When a 2D form of HfSTe (space group P3m1, #156) (1 layer thick) is calculated with PBE+D3(BJ), the mean NN distance is 2.655 Å, the distance between the outermost atomic planes is 3.219 Å and the a is 3.763 Å.

We ran HSE06 on a neutral Sc vacancy in ordered Sc0.5Al0.5N (space group P4/mmm, #123) (32-atom supercell) (remark: doubtful) and found that its net spin magnetisation per cell is 0.250 Bohr magnetons and its largest on-site spin moment is 0.256 Bohr magnetons.

We ran r2SCAN on Sr3HfTa2O9 (space group Cmmm) and found that its volume is 13.4 Å³/atom.

When bulk Ni2B (I4/mcm) is measured, the band gap is 0 eV (metallic, no gap). We ran vdW-DF2 on a (101)-oriented surface of Ni2B (dinickel boride) (space group I4/mcm, #140) (slab thickness = 6.4 Å) and found that its calculated bandgap is 0.00 eV.

When Zr substituting for Nb in NbRuAl2 (space group I-4m2) (20% Zr) is calculated with PBEsol, the electronic density of states near the Fermi level (within about 0.4 eV) is 0.478 states/eV per atom.

We ran PBEsol on a (11-20)-oriented surface of ordered CdS0.5Se0.5 (space group P3m1, #156) (slab thickness = 4.2 Å) and found that its IP is 6.02 eV.

We ran PBE on In5AlN3P3 (space group P31m, #157) and found that its volume is 19.8 Å³/atom.

When SnPtS2Se2 (space group Pm) is calculated with r²SCAN+rVV10, the effective mass of electrons is 0.70 m0.

We ran PBEsol on a neutral Zn-on-Mg antisite (site 1 of 2) in Mg3Zn2O5 (space group R-3m) (40-atom cell, from the pure elements) and found that its E_f is 2.89 eV.

We ran r2SCAN on the (100) surface of LaNiZnSi (space group Cmmm) (6.2 Å film) and found that its workfunction is 3.75 eV.

When a (110)-oriented surface of Co-Cu-Al compound CoCuAl2 (space group Cmme, #67) (slab thickness = 6.4 Å) is calculated with PBE, the calculated bandgap is 0.00 eV.

We ran r2SCAN on a (10-10)-oriented surface of Ta2NbP3 (tantalum niobium phosphide) (space group P-62m, #189) (slab thickness = 9.9 Å) and found that its electronic density of states near the Fermi level (within about 0.2 eV) is 0.303 states/eV per atom.